First-principles data

Experiment gives ZrNI (FeOCl type, Pmmn) a density of 5.31 g/cm³ (X-ray density, X-ray powder diffraction). rhombohedral zirconium nitride iodide (space group R-3m) was studied in r2SCAN+rVV10, where its density ρ equals 6.10 g/cm³, its formation energy with respect to competing phases equals 13 meV per atom and its E<sub>coh</sub> per atom equals 5.73 eV/atom. Within r2SCANh, rhombohedral SnCu<sub>6</sub>Y<sub>18</sub>Si<sub>5</sub>S<sub>42</sub> (space group R3) is found to have a net magnetization of 0.0 μB/atom. Within r2SCAN, the (2 1 1) surface plane of tetragonal NbZr<sub>2</sub>Ge<sub>2</sub> (space group P4/mbm) is found to have a γ<sub>surf</sub> of 1.9 J m-2. monoclinic Na<sub>6</sub>Si<sub>2</sub>Se<sub>7</sub> (space group C2/c) was studied in HSE06, where its computed energy band gap equals 3.3 eV. Within PBEsol, cubic Pa<sub>15</sub>GeN<sub>16</sub> (space group Im-3m) is found to have a K<sub>0</sub> of 224 GPa. Within the study of adsorption in HSE06 (starting from r2SCAN's structures), the (1 1 1) surface plane of fcc iridium is found to have a HSE06 adsorption energy of CO of -2.378 eV. Within r2SCAN, tetragonal PdCuS<sub>2</sub> (space group P4<sub>2</sub>/mmc) is found to have a K<sub>0</sub> of 95 GPa. Within r2SCAN, cubic Zn<sub>3</sub>Ni<sub>20</sub>B<sub>6</sub> (space group Fm-3m) is found to have a density ρ of 8.50 g/cm³, a formation energy with respect to competing phases of -13 meV per atom, an E<sub>coh</sub> per atom of 4.89 eV/atom and an electronic DOS g(E<sub>F</sub>) of 0.46 per eV per atom.